Simulation summary

r2SCAN+U gives RbAg2FeV2O8 [P-3] an n-type DOS effective mass of 7.2 mₑ, an effective DOS N_c (T = 300 K) of 4.8e+20 cm⁻³, an energy separation to the next conduction band of the same spin of 0.05 eV, a hole mass of 4.5 mₑ, a hole density-of-states effective mass of 6.6 mₑ and a valence-band effective DOS at 300 K of 4.3e+20 cm⁻³. r2SCAN predicts that BeAlF5 [C2/c] has an n-type DOS effective mass of 0.60 mₑ, an effective DOS N_c (T = 300 K) of 1.2e+19 cm⁻³, a gap to the next-higher conduction band of 3.52 eV, a hole mass of 5.1 mₑ, a hole density-of-states effective mass of 8.0 mₑ and a valence-band effective DOS at 300 K of 5.7e+20 cm⁻³. r2SCAN+U+rVV10 predicts that CsNaFe2Br8 [P-1] has an n-type DOS effective mass of 26 mₑ, an effective DOS N_c (T = 300 K) of 3.4e+21 cm⁻³, an energy separation to the next conduction band of the same spin of 0.00 eV, a hole mass of 4.6 mₑ, a hole density-of-states effective mass of 4.5 mₑ and a valence-band effective DOS at 300 K of 2.4e+20 cm⁻³. r2SCAN predicts that ordered Na0.5Li0.5NO3 [C2/c] has an n-type DOS effective mass of 3.0 mₑ, an effective DOS N_c (T = 300 K) of 1.3e+20 cm⁻³, a gap to the next-higher conduction band of 0.49 eV, a hole mass of 9.5 mₑ, a hole density-of-states effective mass of 25 mₑ and a valence-band effective DOS at 300 K of 3.2e+21 cm⁻³.